CuHf6N4 (01-18) surface in R-3m
functional: DFT (r2SCAN)
WF: 3.38 eV

Ti4NiAg (001) surface in P4/mmm
functional: DFT (r2SCAN)
WF: 4.12 eV

ZrWMo in Imma, (110) surface
functional: DFT (r2SCAN)
WF: 3.83 eV

YRu2CP (110) surface in Cmcm
functional: r2SCAN+rVV10
WF: 3.15 eV

MnPd3Ge2 (001) surface in Pnma
functional: DFT (r2SCAN)
WF: 4.87 eV

ZrFeSi (201) surface in Pnma
functional: DFT (r2SCAN)
WF: 3.91 eV

LaPdIn2 (112) surface in Cmcm
functional: DFT (LDA)
WF: 3.94 eV

TaRhGa (100) surface in Pnma
functional: DFT (r2SCAN)
WF: 4.25 eV

CaPtGe (101) surface in Pnma
functional: DFT (PBEsol)
WF: 2.94 eV

K6PdSi2 (0001) surface in R-3m
functional: DFT (r2SCAN)
WF: 1.84 eV

BaPd3Au2 in Cmmm, (100) surface
functional: DFT (r2SCAN)
WF: 4.19 eV

Ti3NbAl2 in P-3m1, (02-21) surface
functional: DFT (r2SCAN)
WF: 3.74 eV

Fe3GaSi2 (10-12) surface in P-3m1, ISPIN = 1
functional: DFT (r2SCAN)
WF: 4.85 eV

BaNiAl4 (150) surface in Cmcm, ISPIN = 1
functional: DFT (r2SCAN)
WF: 3.26 eV

CaFePH (102) surface in P4/nmm
functional: DFT (r2SCAN)
WF: 3.58 eV

Cu3As (210) surface in Pm-3m
functional: DFT (r2SCAN)
WF: 5.04 eV

Nb3Ga2 (201) surface in P4/mbm
functional: DFT (r2SCAN)
WF: 4.47 eV

Ca5Pt3 (411) surface in I4/mcm
functional: r2SCAN+rVV10
WF: 2.99 eV

Heusler LiAg2Sn (110) surface in Fm-3m
functional: DFT (r2SCAN)
WF: 4.18 eV

Fe2Co3Ga (11-20) surface in P-3m1
functional: DFT (r2SCAN)
WF: 4.77 eV

CePtSi2 (101) surface in Cmcm
functional: DFT (r2SCAN)
WF: 4.05 eV

Zr3AlN in Cmcm, (010) surface
functional: r2SCAN+rVV10
WF: 3.89 eV

Ti2NbC (101) surface in C2/m
functional: DFT (r2SCAN)
WF: 3.60 eV

La2Rh3Ga (10-11) surface in R-3m
functional: DFT (r2SCAN)
WF: 2.79 eV

CsK3 in P63/mmc, (11-21) surface
functional: r2SCAN+rVV10
WF: 2.13 eV

filled beta-Mn-type Mo3Re2C (310) surface
functional: DFT (r2SCAN)
WF: 4.65 eV

L10 PtCd (001) surface
functional: DFT (r2SCAN)
WF: 4.05 eV

Ca3Ag3Zn8 (031) surface in Immm
functional: r2SCAN+rVV10
WF: 3.40 eV

Zr5AlSb3 (10-10) surface in P63/mcm
functional: DFT (r2SCAN)
WF: 4.13 eV

perovskite-type TmRh3B (111) surface
functional: DFT (r2SCAN)
WF: 4.66 eV

Sc5Pt3 in P63/mcm, (0001) surface
functional: DFT (r2SCAN)
WF: 3.20 eV

YCoSi2 (101) surface in Cmcm, ISPIN = 1
functional: DFT (r2SCAN)
WF: 4.30 eV